DFT results

Crystal  Symmetry  System  Functional  Remark  Energy per atom referenced to the P3m1-ordered phase with 30% unlike pairs [meV per atom]
trigonal ordered WS0.75Se1.25  P3m1  P3m1 order with 10% unlike pairs  LDA  doubtful: it includes the strain energy of another functional's geometry  3.565